PET-OMat-S (machine-learned potential) predicts that the tetragonal NbTi₃N₄ (100) surface in I4/mmm (thickness t = 4.3 Å) has a surface formation energy of 1.06 J/m2. r2SCAN+D4 predicts that the wurtzite mercury(II) sulfide (10-10) surface in P6₃mc (thickness t = 14.4 Å) (remark: doubtful: it includes the strain energy of another functional's geometry) has a surface formation energy of 0.29 J/m2. r2SCAN gives the hcp iridium (10-10) surface (thickness t = 9.4 Å) a surface formation energy of 2.37 J/m2. MACE-MPA-0 (machine-learned potential) predicts that the rhombohedral Zn₅S₂Se₂Te (11-20) surface in R3m (thickness t = 7.9 Å) has a surface formation energy of 0.23 J/m2. Experiment gives Ti (P63/mmc) a mean surface energy of 1.7 J/m². PET-MAD-S 1.6 (machine-learned potential) predicts that the α-titanium (0001) surface (thickness t = 18.3 Å) has a surface formation energy of 2.20 J/m2. WC gives the hexagonal trisodium antimonide (0001) surface in P6₃/mmc (thickness t = 9.5 Å) (remark: doubtful: it includes the strain energy of another functional's geometry) a surface formation energy of 0.28 J/m2. LAK predicts that the (100) surface of NaNO2 in Imm2 (8.9 Å film) (remark: doubtful: it includes the strain energy of another functional's geometry) has a surface formation energy of 0.32 J/m2. PBEsol predicts that the (110) surface of wilkmanite (Ni3Se4) in C2/m (6.9 Å film) (remark: doubtful: it includes the strain energy of another functional's geometry) has a surface formation energy of 0.75 J/m2. PET-OMat-S (machine-learned potential) predicts that the (110) surface of TaTiRu2 in P4/mmm (8.7 Å film) has a surface formation energy of 2.23 J/m2. PET-OMat-S (machine-learned potential) gives the monoclinic Sn₂HgAu₉ (100) surface in C2 (thickness t = 13.1 Å) a surface formation energy of 0.39 J/m2. MACE-MPA-0 (machine-learned potential) gives the tetragonal AlCoRu (100) surface in I4mm (thickness t = 4.3 Å) a surface formation energy of 2.44 J/m2. SCAN gives the (101) surface of SrCa in P4/mmm (13.4 Å film) (remark: doubtful: it includes the strain energy of another functional's geometry) a surface formation energy of 0.46 J/m2. PBE+D3(BJ) predicts that the B1 strontium monosulfide (110) surface (thickness t = 12.9 Å) (remark: doubtful: it includes the strain energy of another functional's geometry) has a surface formation energy of 1.05 J/m2. PBEsol predicts that the hexagonal RuMo (11-20) surface in P-6m2 (thickness t = 6.8 Å) has a surface formation energy of 3.02 J/m2. PBEsol gives the (0001) surface of MoSnSi in P3212 (11.7 Å film) a surface formation energy of 1.42 J/m2. PBE+D3(BJ) gives the (010) surface of monoclinic NaOH in P21/m (6.7 Å film) (remark: doubtful: it includes the strain energy of another functional's geometry) a surface formation energy of 0.60 J/m2. LDA gives the (001) surface of WMo in Imma (18.0 Å film) (remark: doubtful: it includes the strain energy of another functional's geometry) a surface formation energy of 3.42 J/m2. LDA gives the (11-20) surface of TiS in P-6m2 (9.7 Å film) (remark: doubtful: it includes the strain energy of another functional's geometry) a surface formation energy of 2.13 J/m2. PBEsol predicts that the (100) surface of Sc3In2N5 in C2/m (18.4 Å film) has a surface formation energy of 2.45 J/m2. PET-MAD-S 1.6 (machine-learned potential) gives the (100) surface of BAlN2 in Pmn21 (4.2 Å film) a surface formation energy of 1.47 J/m2. Stillinger-Weber (force field) predicts that the (010) surface of HgZn5Te6 in Cm (13.0 Å film) has a surface formation energy of 0.70 J/m2. PBEsol gives the C40 tantalum digermanide (0001) surface (thickness t = 9.0 Å) a surface formation energy of 2.05 J/m2. PBE+D3(BJ) predicts that the (001) face of tetragonal Cu₂Sb (dicopper antimonide) in P4/nmm (thickness t = 6.1 Å) (remark: doubtful: it includes the strain energy of another functional's geometry) has a surface formation energy of 1.12 J/m2. PET-MAD-S 1.6 (machine-learned potential) gives the (110) face of cubic InBi (indium monobismuthide) in F-43m (thickness t = 19.4 Å) a surface formation energy of 0.36 J/m2. Experiment gives the (111) surface of CaF2 (Fm-3m) a surface energy of 0.45 J/m² (single crystal, (111) face, low temperature, cleavage). WC predicts that the α-calcium difluoride (111) surface (thickness t = 6.4 Å) (remark: doubtful: it includes the strain energy of another functional's geometry) has a surface formation energy of 0.43 J/m2. PBEsol gives the (10-10) face of hexagonal MoP (molybdenum monophosphide) in P6₃/mmc (thickness t = 11.0 Å) (remark: doubtful: it includes the strain energy of another functional's geometry) a surface formation energy of 1.80 J/m2. When Fe (δ, Im-3m) is measured, the mean surface energy is 2.22 J/m² (high temperature, printed temperature unit doubtful). PBE gives the (110) face of ferrite (elemental iron) (thickness t = 22.0 Å) a surface formation energy of 2.49 J/m2. SevenNet-l3i5 (machine-learned potential) predicts that the rhombohedral AlGaAs₂ (11-20) surface in R3m (thickness t = 8.0 Å) has a surface formation energy of 0.61 J/m2. MACE-MPA-0 (machine-learned potential) gives the trigonal Al₂Ga₂N₃P (11-20) surface in P3m1 (thickness t = 5.0 Å) a surface formation energy of 1.16 J/m2. r2SCAN+rVV10 gives the orthorhombic NiRuSi₂ (100) surface in Pmn2₁ (thickness t = 7.5 Å) (remark: doubtful: it includes the strain energy of another functional's geometry) a surface formation energy of 2.44 J/m2. PBEsol gives the hexagonal Co₂Mg (10-10) surface in P6₃/mmc (thickness t = 4.1 Å) a surface formation energy of 1.85 J/m2. PET-MAD-S 1.6 (machine-learned potential) gives the monoclinic BiLuLi₂S₄ (010) surface in C2/m (thickness t = 9.6 Å) a surface formation energy of 0.81 J/m2.